compound; space group; case; functional; remark; result; observed
AgCu2AsS4; I-4; (100) surface; r2SCAN+rVV10; -; IP 5.24 eV; -
Ga₂Si₂O₇(110); C2/m; -; r2SCAN; -; IP 8.25 eV; -
NiPd₇; Fm3̄m; -; r2SCAN; -; cell volume per atom 14.5 Å3/atom; -
Co₃Pt₂O₇; P3̄c1; -; r2SCAN; -; ΔHf -0.93 eV per atom; -
Sc2MnB2; P4/mbm; -; r2SCAN; -; bulk modulus K 117 GPa; -
NbVO₄F₂; P1; -; r2SCAN+rVV10; -; cell volume per atom 12.6 Å3/atom; -
Sc₃CrN; P1̄; -; PBEsol; -; ΔHf -0.61 eV per atom; -
Al₃SbO₆; C2/m; -; r2SCAN+rVV10; -; computed band gap 3.23 eV; -
Sc6Ir16Si7; Fm-3m; (111) surface; r2SCAN; -; γ_surf 1.92 J/m²; -
NiCrVO₅; C2/c; -; r2SCAN; -; "shear modulus G 71 GPa; Young's modulus E 184 GPa"; -
Nb₆VGe(211); Pm3̄; -; r2SCAN; -; work function Φ 3.85 eV; -
CuAlTeSe; Cc; -; r2SCAN; -; cell volume per atom 24.4 Å3/atom; -
AgInO(AsO₄); P1̄; -; r2SCAN; -; cell volume per atom 13.3 Å3/atom; -
LiGaGeSe₄; I4̄; -; HSEsol; -; "computed minimum direct energy gap 2.95 eV; ρ 4.48 g/cm³"; -
TiW2Al; Fm-3m; (100) surface; r2SCAN; -; γ_surf 1.74 J/m²; -
Fe2NiGa4; I4/mmm; -; r2SCAN; -; "maximum spin polarization of the current over all directions 18 %; maximum altermagnetic spin splitting 0.50 eV; average altermagnetic spin splitting 0.067 eV; altermagnetic (AM) stabilisation energy ΔE = min(E_non-AM) − min(EAM) 164.6 meV per magnetic atom"; -
W₄Fe₂Ge; Pnma; -; r2SCAN; -; ΔHf 0.10 eV per atom; -
LiTiO₂; Cm; -; r2SCAN; -; "ρ 3.95 g/cm³; E_hull (compound itself excluded from the hull) 21 meV per atom; energy of cohesion 5.84 eV per atom"; LiTiO2 (Fm-3m): density = 3.8 g/cm³ (powder, cubic, disordered Li and Ti)
NiCo2SnO6; C2/m; -; r2SCAN+U+rVV10; the magnetic order is undecided; "largest atom-resolved magnetic moment 2.47 μB; magnetisation μ0M 0.44 T; absolute DOS spin polarization at EF 100 %; ferromagnetic stabilization energy relative to the lowest competing magnetic order 4 meV per magnetic atom"; -
orthorhombic TiNiSi(013); Pnma; NM calculation; r2SCAN; -; γ_surf 2.47 J/m²; -
MgSb₅; P3̄m1; -; r2SCAN+rVV10; -; ΔHf -0.11 eV per atom; -
TeS₅; C2; light: 450, lifetime: 1, gap: HSE06, bands: semilocal; HSE06, with r2SCAN's spin-orbit correction; -; computed absorber band gap in the cell 2.15 eV; -
MgBe5P4; P2/m; -; r2SCAN; -; magnetization M 0.00 μ_B/atom; -
Ca₂Ga₂TaN₅; Cmc2₁; NM calculation; r2SCAN; -; cell volume per atom 14.1 Å3/atom; -